DFT results

compound; space group; system; theory; remark; static dielectric constant; measured
monoclinic SrZrSi₂O₇; C2; (001) biaxial strain, ε = +1%; r2SCAN; -; 12.2; -
zinc blende ZnSe; -; -1.5% axial strain in the [001] direction; LDA; doubtful; 10.0; unstrained ZnSe (F-43m): static permittivity 9 (radar frequency)
MgY2ZrN4; I-42m; -; PBEsol; -; 12.0; -
trigonal potassium metagallate; P3̄m1; -; PBEsol; -; 12.5; -
monoclinic KC₂O₂; C2/m; -; PBEsol; -; 5.2; -
Al5As3Sb2; R3m; -; PBEsol; doubtful; 12.6; -
monoclinic Lu₂C₃N₆; C2/m; -; PBEsol; -; 11.2; -
monoclinic Sc₂GaCu₃O₆; C2/m; -; PBEsol; doubtful: it relaxed to a cell whose proportions differ from the given one's by over 8%; 13.1; -
orthorhombic Mg₃TeS₂; Cmc2₁; -; PBEsol; -; 7.8; -
tetragonal Ba₂Sc₂O₅; P4/mmm; -; PBEsol; -; 31.4; -
tetragonal CaTl₂SiSe₄; I4̄2m; -; PBEsol; doubtful; 24.2; -
Cd2Zn5S7; R3m; -; PBEsol; -; 9.3; -